Calculated properties

crystal	symmetry	system	method	remark	result
bimolecular surface reaction of RuCl2(CO)3 and BH2 adsorbates to RuCl(CO)3 and BH2Cl adsorbates on the (0001) face of ruthenium	-	-	harmonic transition-state theory on rev-vdW-DF2	this method missed its lab check on barriers; a ligand is bound by another atom than usual; only an estimate, as no saddle converged	log10 of the backward rate constant in s⁻¹ (300 °C, per site at unit coverages) 5.8
uncovered (110) face of tantalum	-	Mg atom (in C10H8Mg; bonded to 7 C, and to 3 Ta of the surface) of reacted MgCp2 (split into C10H8Mg (on Ta) and 2 × H (on Ta)), coverage = 0.81/nm2	r²SCAN on r²SCAN+rVV10 geometries	other products may be lower	Bader charge of Mg (ground state) 1.56 e; Bader charge of Mg (with the core hole, counting its charge) 1.22 e; adsorbate's gain of Bader electrons with the core hole (which overstates the charge transfer) 1.34
the transition state of the gas-phase protolysis SiH(N(CH3)2)3 + HCOOH → Si(N(CH3)2)3(OCHO) + H2	-	singlet path	ωB97X-D3(BJ)	-	H-H distance (forming bond) 1.13 Å; H-H Mayer bond order (forming bond) 0.32
amorphous In-Zn-O with In:Zn = 1:5	-	O atom (bonded to 1 In and 3 Zn; 2.91 Å from the defect) at an O vacancy holding two H (charge 0; as two H on metals; the missing O was bonded to 2 In and 2 Zn; nearest metals Zn at 1.9 Å, In at 2.2 Å, In at 2.5 Å, Zn at 2.7 Å and Zn at 3.6 Å)	r2SCAN meta-GGA	not checked against measurements; a learned potential made the glass; with the core hole its sign may differ	initial-state O 1s binding-energy shift (relative to its element's mean in the defect-free film) 0.34 eV; initial-state O 1s binding-energy shift (relative to the same atom without the defect) 0.33 eV
clean Ir(111) single-crystal surface	-	ordered monolayer of the alcohol C4H10O (R-OH → RO* + ½ H2, R = butyl), 1-molecule cell, 3.93 molecules/nm²	r²SCAN+rVV10 on rev-vdW-DF2 geometries	this kind of calculation missed its lab check; such changes were mostly too negative	change in work function on coating -1.05 eV
H at the Σ5 symmetric tilt grain boundary on the (210) plane with [001] tilt axis in fcc Al	-	0.89 nm² per solute atom	RPBE	the same calculation in r2SCAN missed its lab check	segregation energy from an interstitial site in bulk Al (negative if bound) (most stable site) -0.29 eV
(110) surface of tungsten, initially bare, with 14.2 hydrogen atoms added per square nanometer	-	recoil ejection of WH from the surface, outward-normal kick to the whole WH group incl. shared ligands, 10 W-W, 2 W-H and 2 H-W bonds to the surface, W 1.10 Å below the highest atom, 0.85 nm² cell, 0 K	r²SCAN+rVV10 on r²SCAN geometries	the same calculation in r2SCAN missed its lab check on differences between elements' cohesive energies	frozen-atom removal energy (to take neutral WH far away with every atom frozen) 10.92 eV
dissociation of adsorbed AlI into adsorbed Al and I on the Al-terminated Ni2Al3(10-11) surface	-	-	harmonic transition-state theory on rev-vdW-DF2	this method missed its lab check on barriers	log10 of the forward rate constant in s⁻¹ (200 °C) 10.8; log10 of the forward rate constant in s⁻¹ (300 °C) 11.1; log10 of the forward rate constant in s⁻¹ (400 °C) 11.3; log10 of the backward rate constant in s⁻¹ (300 °C, per site at unit coverages) 6.9; log10 of the reaction probability per collision from the gas (300 °C) 0.0
Sb_2O≡Ga• centre near the interface of Al2O3 on Ga-terminated GaSb(001)	-	0.2 Å into the GaSb from interface 1, the upper cation-terminated (001) face of GaSb against Al2O3, total charge 0, reaction: Ga• + H2O → Ga-OH + H	HISS	one path at one site in one model; the released atom ends up bonded, not free; more than one step, with one saddle converged; not checked against measurements	energy of the transition state relative to the neutral dangling bond alone and H2O in the gas 0.75 eV
amorphous Ga-Zn oxide (Ga:Zn = 5:1)	-	O atom (of a hydroxyl; neighbours Ga at 1.87 Å (which has 4 O), Ga at 1.91 Å (4 O); H at 0.988 Å; 0.99 Å from the defect) at two interstitial H from a split H2 (charge 0; as one H on metal and a hydroxyl; the metals nearest to either H are Ga at 1.6 Å, Ga at 2.4 Å, Ga at 2.5 Å, Zn at 2.8 Å and Ga at 3.0 Å)	LAK ΔSCF on r²SCAN geometries	a learned potential made the glass	core-level O 1s binding-energy shift (relative to its element's mean in the defect-free film) 1.88 eV
cubic Rh	Fm-3m	(7 7 -1) free surface, unreconstructed (110) vicinal	DFT (PBEsol)	not checked against measurements	surface energy 2.86 J/m2
first transition state in the aqueous cleavage of the Si-O bond of Si(CH3)F2-OSiH3 (a cluster model of a low-k organosilicate) by water (helped by H3PO4)	-	3 further explicit waters, etchant at 1 mol/L, associative path; at this point: Si-O forms	B3LYP-D4/C-PCM	-	Si-O distance (bond to the leaving group) 1.642 Å; magnitude of the imaginary frequency 122 cm-1; Si-O distance (forming bond) 2.324 Å; angle between the forming bond and the bond to the leaving group 80 degrees
HfZrO4	Pc	vacancy of Hf, net spin 0 μB at charge 0 and 1 μB at charge -1	HISS	the same atoms are lower as another defect; a lower electronic state was found; such values missed their lab check	relaxation energy (charge 0, from the geometry of charge -1) 3.05 eV; relaxation energy (charge -1, from the geometry of charge 0) 4.38 eV
β-phase Ga2O3 (010) facet with a hydroxyl layer of 5.8 terminally bound and 5.8 bridge-bonded OH per nm²	-	C atom (in C9H21O3Ti; bonded to H, O and 2 C; C-O 1.41 Å, C-C 1.52 Å) of the adsorbed product of the step O-H* + Ti(OiPr)4 → O-Ti(OiPr)3* + iPrOH, coverage = 0.73/nm2	r²SCAN+rVV10	the product may have lower forms	bond length C-H 1.10 Å; height above the adsorbate-free surface's top heavy atom 2.7 Å
the reaction SiH3CH3* → CH3* + SiH3* on Co/Si-terminated CoSi(100) precovered with 1.9 (EtCp) per nm²	-	1.56 nm² cell	rev-vdW-DF2	this method missed its lab check on clean surfaces' barriers; it may split as it lands	activation barrier from the adsorbed reactant 0.94 eV
H abstraction, Mo((CH3)3CN)2(N(CH3)2)2(ads) → Mo(CH3C(CH2)(CH3)N)((CH3)3CN)(N(CH3)2)2(ads) + H(ads), on Mo(110) with 24.0 B atoms/nm² preadsorbed	-	slab cell with a surface area of 1.75 nm²	harmonic transition-state theory on optB88-vdW//rev-vdW-DF2	the same calculation in rev-vdW-DF2 missed its lab check on clean surfaces' barriers; the barrier may be far too high, as the path may not begin at the reactant's lowest pose; the search may have missed a lower arrangement of the layer; may be too fast, as any rise to the separated fragments isn't counted	log10 of the forward rate constant in s⁻¹ (200 °C) -10.1; log10 of the forward rate constant in s⁻¹ (300 °C) -6.4; log10 of the forward rate constant in s⁻¹ (400 °C) -3.8
gaseous Ru(allyl)Cl(CO)	-	name: (allyl)(carbonyl)chlororuthenium	G0W0@ωB97X-D3(BJ)//ωB97X-D3(BJ)	not checked against measurements	binding energy of occupied level 1 (counted from the highest, with levels of like energy grouped) 8.6 eV; binding energy of occupied level 2 (counted from the highest, with levels of like energy grouped) 9.3 eV; binding energy of occupied level 3 (counted from the highest, with levels of like energy grouped) 9.5 eV; binding energy of occupied level 4 (counted from the highest, with levels of like energy grouped) 10.3 eV; binding energy of occupied level 5 (counted from the highest, with levels of like energy grouped) 11.2 eV; binding energy of occupied level 6 (counted from the highest, with levels of like energy grouped) 11.4 eV
cubic ordered AlSb0.125As0.875	F-43m	N_As defect, ordered alloy, 24g, Al×4 at 2.47 Å on average	DD-RSH-CAM	-	distance from the N atom to its nearest neighbour, Al (charge 0) 2.01 Å; displacement of the N atom from the lattice site (charge 0) 0.01 Å
amorphous indium gallium zinc oxide with an atomic ratio of In:Ga:Zn = 2:1:3	-	Ga atom (bonded to 4 O; 2.60 Å from the defect) at an O vacancy holding two H (charge +2; as one H on metal and a hydroxyl; the missing O was bonded to 1 Ga and 3 Zn; nearest metals Zn at 1.9 Å, Zn at 2.0 Å, Zn at 2.3 Å, Ga at 3.1 Å and Zn at 3.4 Å)	r2SCAN meta-GGA	such values missed their lab check; a learned potential made the glass	quadrupole coupling C_Q of ⁷¹Ga -11.1 MHz; field-gradient asymmetry η 0.52
amorphous In-Ga-Zn oxide (In:Ga:Zn = 3:1:1)	-	O atom (bonded to 3 In and 1 Zn; 3.58 Å from the defect) at an O vacancy with one H 4.0 Å away (charge -1; as H on metal; the missing O was bonded to 2 In and 2 Zn; the metals nearest to the vacant site are Ga at 1.6 Å, In at 1.6 Å, Zn at 2.1 Å, Ga at 3.2 Å and Zn at 3.4 Å)	LAK on r²SCAN geometries	such values missed their lab check; a learned potential made the glass; it may ionize in a larger cell; metals trap two of the electrons, and in HSE06 such forms are almost never as stable as charge +1	quadrupole coupling C_Q of ¹⁷O 1.90 MHz
HfSiO4	I41/amd	F on O's site next to P on Si's site, charge -1, spin 1/2, about C1 symmetry, nucleus: F with 2 Hf at 2.06 to 2.21 Å and 1 O at 2.36 Å, part of the defect, 2.65 Å from the atom with the most spin	r²SCAN on HSE06 geometries	this charge is never the stable one	net spin on the atom (in its Voronoi cell) 0.030 electrons
adsorbed bismuth cluster of 4 atoms on clean GaN(10-10)	-	unreacted with the surface	rev-vdW-DF2	the same calculation in r2SCAN+rVV10 missed its lab check	energy of the heaped or upright form less the flat-lying form 0.97 eV
α-cristobalite SiO2(101) with 4.9 single silanols per nm²	-	reaction O-Mn(C5H5)* + H2O → O-Mn(OH)* + CpH (co-reactant's ligand exchange; following O-H* + MnCp2 → O-Mn(C5H5)* + CpH; the grafted Mn is bonded to one O and one OH of the surface), 1.63 nm² cell	transition-state theory on r²SCAN+rVV10	this method missed its lab check on barriers; a lower path may exist; the products lie above the transition state; the reference surface isn't in its lowest form; the reference surface relaxed to a lower form	log10 of the rate of crossing the barrier in s⁻¹ (from the gas at 1 Torr, per free site, 100 °C) 4.6; log10 of the rate of crossing the barrier in s⁻¹ (from the gas at 1 Torr, per free site, 200 °C) 3.9; log10 of the rate of crossing the barrier in s⁻¹ (from the gas at 1 Torr, per free site, 300 °C) 3.6; log10 of the rate of crossing the barrier in s⁻¹ (from the gas at 1 Torr, per free site, 400 °C) 3.3; log10 of the rate constant of crossing the barrier in s⁻¹ (from the adsorbed state, 100 °C) 6.2; log10 of the rate constant of crossing the barrier in s⁻¹ (from the adsorbed state, 200 °C) 7.6
otherwise H-covered Si(110)	-	band of the Sn-H stretch of SnH3 bonded to Si (one mode per cell) at the reacting site after the step SnH4(g) → SnH3* + H* (at two bonded surface atoms (bare Si and bare Si)), 1.3 nm² cell	rev-vdW-DF2	the product may have lower forms	mean length of the stretching bonds 1.719 Å